DFT results

rev-vdW-DF2 predicts that the reaction Ru(EtCp)(dmpd)* → Ru(dmpd)* + (EtCp)* on Ru(0001) (dmpd: 2,4-dimethylpentadienyl) (remark: a lower path, on which other bonds change too, may exist; DFT didn't follow the whole path; the saddle is mainly another motion than the bond's breaking) has a Ru-C distance in the transition state (breaking bond) of 2.17 Å, a magnitude of the transition state's imaginary frequency (rigid slab) of 49 cm-1, a net Bader charge on the adsorbate in the transition state of -0.13 e and a zero-point correction to the forward barrier of -0.10 eV.